DFT results

With DFT-r2SCAN, we obtain for LiCa₄B₃N₆ in No. 229 a formation enthalpy of -1.3 eV per atom.
With DFT-r2SCAN, we obtain for Li₄BaSn₄Te₇ in No. 164 a formation enthalpy of -0.8 eV per atom.
Calculations on Pt₂BeSi in No. 225 with DFT-r2SCAN yield a formation enthalpy of -0.5 eV per atom.
With DFT-PBEsol, we obtain for SrLaTa₂N₅ in No. 123 a formation enthalpy of -1.4 eV per atom.
Calculations on Ti3CO in Imm2 with DFT-r2SCAN yield a formation enthalpy of -1.6 eV per atom.
With r2SCAN+rVV10, we obtain for WSi₂P₄ in No. 194 a formation enthalpy of -0.3 eV per atom.
Calculations on Y₃Zr₂Sn₃Si in No. 193 with DFT-r2SCAN yield a formation enthalpy of -0.8 eV per atom.
With DFT-r2SCAN, we obtain for Y2MgGa2 in P4/mbm a formation enthalpy of -0.6 eV per atom.
With DFT-r2SCAN, we obtain for TiNbPS in No. 156 a formation enthalpy of -1.3 eV per atom.
With DFT-r2SCAN, we obtain for TiP in P63/mmc a formation enthalpy of -1.3 eV per atom. In the lab, TiP (hexagonal, P63/mmc) shows a formation enthalpy of -283 kJ/mol (298 K).
Calculations on magnesium diazide (Mg(N₃)₂) in No. 12 with r2SCAN+rVV10 yield a formation enthalpy of 0.0 eV per atom.
Calculations on Li2SrGeS4 in I-42m with DFT-r2SCAN yield a formation enthalpy of -1.4 eV per atom.
With r2SCAN+rVV10, we obtain for Li₃PO₂S₂ in No. 14 a formation enthalpy of -1.8 eV per atom.
With r2SCAN+rVV10, we obtain for Ra₂LaI₂Br₅ in No. 11 a formation enthalpy of -2.3 eV per atom.
Calculations on Ru2TaGe in Fm-3m with DFT-PBEsol yield a formation enthalpy of -0.3 eV per atom.
Calculations on NOF3 in P63mc with r2SCAN+D4 yield a formation enthalpy of -0.6 eV per atom.
Calculations on LiCoH₃ in No. 221 with DFT-PBE yield a formation enthalpy of -0.2 eV per atom.
Calculations on In₂SeS in No. 51 with r2SCAN+rVV10 yield a formation enthalpy of -0.7 eV per atom.
With DFT-r2SCAN, we obtain for Nb5B3C in Cmcm a formation enthalpy of -0.7 eV per atom.
Calculations on Ir₃S₈ in No. 148 with DFT-r2SCAN yield a formation enthalpy of -0.4 eV per atom.
With DFT-r2SCAN, we obtain for AgAuAl₂Se₄ in No. 82 a formation enthalpy of -0.7 eV per atom.
Calculations on SrRh₂SbAs in No. 107 with DFT-r2SCAN yield a formation enthalpy of -0.8 eV per atom.
Calculations on NaTlCr₂O₈ in No. 82 with DFT-r2SCAN yield a formation enthalpy of -1.6 eV per atom.
Calculations on Sc₂TlC in No. 194 with DFT-r2SCAN yield a formation enthalpy of -0.6 eV per atom.